First-principles data

With r²SCAN, we obtain for an O atom (bonded to 1 In, 1 Ga and 1 Zn; 3.94 Å from the defect) at interstitial H (charge -1; as a hydroxyl; nearest metals Ga at 2.3 Å, Zn at 2.6 Å, In at 2.8 Å, In at 2.8 Å and Zn at 2.9 Å) in low-density a-InGaZnO4 model with ρ = 5.53 g·cm⁻³ (remark: such values missed their lab check; a learned potential made the glass; it may ionize in a larger cell; metals trap two of the electrons, and in HSE06 such forms are almost never as stable as charge +1; includes a lasting rearrangement of the glass) an electric quadrupole coupling constant C_Q of the O-17 nucleus of 3.87 MHz and a quadrupole asymmetry parameter η of 0.69.
With r²SCAN, we obtain for an O atom (bonded to 3 Ga; 3.22 Å from the defect) at an O vacancy (charge 0; the missing O was bonded to 4 Ga; nearest metals Ga at 1.3 Å, Ga at 1.6 Å, Ga at 2.3 Å, Ga at 2.3 Å and Ga at 3.4 Å) in a-In-Ga-O (cation ratio In:Ga = 1:5) (remark: such values missed their lab check; a learned potential made the glass) an electric quadrupole coupling constant C_Q of the O-17 nucleus of 5.88 MHz and a quadrupole asymmetry parameter η of 0.22.
With LAK on r²SCAN geometries, we obtain for an O atom (bonded to 3 In and 1 Zn; 3.15 Å from the defect) at an O vacancy holding one H (charge +1; as H on metal; the missing O was bonded to 1 In and 3 Zn; nearest metals Zn at 1.7 Å, In at 2.2 Å, Zn at 2.4 Å, Zn at 2.5 Å and In at 3.3 Å) in a-In-Zn-O (cation ratio In:Zn = 1:1) (remark: such values missed their lab check; a learned potential made the glass) an electric quadrupole coupling constant C_Q of the O-17 nucleus of 1.04 MHz.
With r²SCAN with semicore states, we obtain for an O atom (bonded to 1 In, 1 Ga and 1 Zn at 1.84 to 2.09 Å) in amorphous phase of In-Ga-Zn-O with 2:1:1 cation stoichiometry (quenched sample no. 3, free of defects) (remark: such values missed their lab check; a learned potential made the glass) an electric quadrupole coupling constant C_Q of the O-17 nucleus of 5.71 MHz.
With LAK on r²SCAN geometries, we obtain for an O atom (bonded to 2 In and 1 Ga; to 2 In and 2 Ga without the defect; 2.52 Å from the defect) at an O vacancy (charge +2; the missing O was bonded to 1 In and 2 Ga; nearest metals Ga at 1.7 Å, Ga at 1.9 Å, In at 2.2 Å, In at 3.2 Å and Ga at 3.5 Å) in a-In-Ga-O (cation ratio In:Ga = 1:2) (remark: such values missed their lab check; a learned potential made the glass) an electric quadrupole coupling constant C_Q of the O-17 nucleus of 3.73 MHz.